HSE06 hybrid DFT gives a Pb substitutional on Hf (Pb$_\text{Hf}$) in ordered Hf$_{0.5}$Zr$_{0.5}$O$_{2}$ [P2$_{1}$, monoclinic] (an ordered alloy) a d$_{min}$(Pb–O), q = 0 of 2.07 Å, a Pb off-site displacement, q = 0 of 0.05 Å, a d$_{min}$(Pb–O), q = -2 of 2.25 Å and a Pb off-site displacement, q = -2 of 0.13 Å.

HSE06 on r²SCAN geometries gives a Zn atom (bonded to 4 O; 3.89 Å from the defect) at interstitial H (charge -1; as H on metal; nearest metals Zn at 1.6 Å, Zn at 1.7 Å, In at 3.0 Å, Zn at 3.0 Å and In at 3.1 Å) in amorphous In-Zn-O with In:Zn = 1:3 (remark: such values missed their lab check; a learned potential made the glass; the structure isn't a minimum in HSE06; usually not the lowest form at this charge) a ⁶⁷Zn quadrupole coupling constant (C_Q) of -18.2 MHz.